First-principles data

vdW-DF-C09 run on Cs₂FI (100) (space group P4/mbm, no. 127), film thickness 17.4 Å finished: surface energy = 0.3 J/m²
PET-OMat-S+D3(BJ) (machine-learned potential) run on β-tritin tetranitride finished: shear modulus (VRH average) = 22.06 GPa, Young's modulus (Voigt–Reuss–Hill average) = 62.12 GPa, c11 = 148.2 GPa, c12 = 103.6 GPa, c13 = 68.54 GPa, c33 = 243.8 GPa [lab value: Sn3N4 (γ, spinel, Fd-3m): shear modulus = 64 GPa (nanoindentation)]
PBEsol run on rhombohedral gallium(III) fluoride (101̄0), film thickness 5.7 Å finished: average nearest-neighbor distance ⟨dNN⟩ = 1.827 Å, height difference between the highest and lowest nuclei in the film = 6.429 Å, minimum atomic pair distance r_min = 1.764 Å
PBEsol run on CSi₇ (space group Amm2, no. 38), neutral Si vacancy (V_Si) (site 5 of 5), 32-atom supercell finished: density of states N(E) averaged over approximately EF ± 0.4 eV = 0.196 states/eV per atom
PBE run on Ba₂TiRuO₆ (barium titanium ruthenium oxide) (space group P4/mmm, no. 123) finished: unit cell dimension a = 4.005 Å, length of lattice vector c = 8.090 Å
LDA run on β-MgPd3 (space group Pm-3m) finished: density of states N(E) averaged over approximately EF ± 0.4 eV = 0.839 states/eV per atom
PBE+D3(BJ) run on BeZn₂S₂Te (space group Imm2, no. 44) (remark: doubtful: it includes the strain energy of another functional's geometry) finished: ΔHf = -0.7 eV/atom
PBE0@PBE run on Sr2ZnWO6 (space group P21/c), (010) surface, 8.4 Å film finished: calculated band gap = 4.9 eV
PET-OMAD-S (machine-learned potential) run on In₅GaAl₄As₂Sb₈ (space group C2, no. 5) finished: ΔHf = -0.1 eV/atom
PBEsol run on rhombohedral tetraaluminium tricarbide, neutral C vacancy (V_C) (6-fold site), biaxially strained by -1.5% in the (0001) plane, cell of 28 atoms (remark: doubtful: the moment doesn't fit the electron count, so bands are partly filled on this k-mesh) finished: total magnetic moment per cell = 0.647 μ_B, largest single-site spin moment (m_max) = 0.023 μ_B
PBE run on NaLiNb₂O₆ (sodium lithium niobium oxide) (space group R3, no. 146) finished: LiNbO₃–NaNbO₃ mixing energy (R3̄ endmembers as reference) = 9.091 meV per atom
r2SCAN run on VNb2CN2 (space group P-6m2), Mo substituting for V, 1 in 4 finished: substitution energy E_sub = 0.6 eV
r2SCAN run on intermetallic Hf₄PtCd (100) (space group C2/m, no. 12), film thickness 22.6 Å finished: density of states N(E) averaged over approximately EF ± 0.2 eV = 0.850 states/eV per atom
LDA run on InSbSeTe₂ (space group R3m, no. 160), nanosheet, 2-layer stack finished: calculated band gap = 0.2 eV
PBEsol run on MgSiO₃ (magnesium metasilicate) (space group Imm2, no. 44), substitutional Al on the Si site (Al_Si) (site 1 of 2), sublattice concentration 1/6 (remark: doubtful: it includes the strain energy of another functional's geometry) finished: substitution energy E_sub = 1.4 eV
PBEsol run on SrCuO₂ (strontium copper oxide) (space group Cmcm, no. 63), substitutional Ba on the Sr site (Ba_Sr), sublattice concentration 1/8 finished: density of states N(E) averaged over approximately EF ± 0.4 eV = 0.172 states/eV per atom
PBE run on Na₃Ag₂Cl₅ (sodium silver chloride) (space group Immm, no. 71), (010)-oriented surface, film thickness 5.5 Å finished: IP = 5.3 eV
PBE+D3(BJ) run on GaAlO₃ (gallium aluminum oxide) (space group R3c, no. 161), (112̄0)-oriented surface, film thickness 4.9 Å finished: electron affinity = 4.7 eV
r2SCAN run on Sn₃N₂P₂ (space group P2₁/m, no. 11), substitutional Se on the P site (Se_P) (5-fold site), sublattice concentration 1/8 finished: density of states N(E) averaged over approximately EF ± 0.4 eV = 0.127 states/eV per atom
PBE run on cubic titanium(IV) carbide (110), film thickness 9.1 Å (remark: doubtful: it includes the strain energy of another functional's geometry) finished: surface energy = 3.6 J/m² [lab value: TiC (Fm-3m): mean surface energy = 1.19 J/m² (polycrystal)]
MS2 run on MgCdZn₂O₄ (magnesium cadmium zinc oxide) (space group Amm2, no. 38), substitutional Ag on the Cd site (Ag_Cd), sublattice concentration 1/4 finished: total magnetic moment per cell = 1 μ_B, largest single-site spin moment (m_max) = 0.340 μ_B
r2SCAN+D3(BJ) run on cubic indium mononitride (110), film thickness 10.6 Å finished: IP = 5.4 eV
PBEsol run on TiGeSi (010) (space group P2₁/c, no. 14), film thickness 7.3 Å finished: average nearest-neighbor distance ⟨dNN⟩ = 2.502 Å, height difference between the highest and lowest nuclei in the film = 6.346 Å, minimum atomic pair distance r_min = 2.411 Å
MACE-MPA-0 (machine-learned potential) run on SnCSi₂₂ (space group P1, no. 1) finished: incompressibility = 75 GPa
PBEsol+D3(BJ) run on BiSbTe₃, nanosheet finished: electron affinity = 4.6 eV
PBEsol run on intermetallic Pt₃Au (111) (space group Pm3̄m, no. 221), film thickness 9.3 Å finished: calculated band gap = 0.0 eV
HSE06@PBE run on In5AlP6 (space group Pm) finished: calculated largest eigenvalue gap in the neighborhood of the Fermi level = 1.450 eV, calculated energy gap between occupied and unoccupied states = 1.450 eV
PBE run on ScAl₃Ga₄S₁₂ (scandium aluminum gallium sulfide) (space group R3, no. 146) finished: density = 3.518 g/cm3, average nearest-neighbor distance ⟨dNN⟩ = 2.404 Å, unit cell dimension a = 6.194 Å, length of lattice vector c = 33.65 Å, mean separation ⟨d⟩ between scandium and its 6 closest neighbors = 2.555 Å, mean separation ⟨d⟩ between aluminum and its 6 closest neighbors = 2.436 Å
PBEsol run on θ-TaN (space group P-6m2), (11-20) surface, 5.9 Å film finished: surface energy = 3.4 J/m²
MACE-MPA-0 (machine-learned potential) run on Mo₆C₅ (molybdenum carbide) (space group C2/m, no. 12) (remark: without LO-TO splitting) finished: highest optical phonon frequency at Γ = 707 cm⁻¹
HSE06@PBE run on PbBrI (space group R3m), sheet, 3 layers (remark: doubtful) finished: electron affinity = 3.6 eV
PBEsol run on Li2MgMnPd4 (space group R-3m) finished: unit cell dimension a = 4.279 Å, length of lattice vector c = 21.00 Å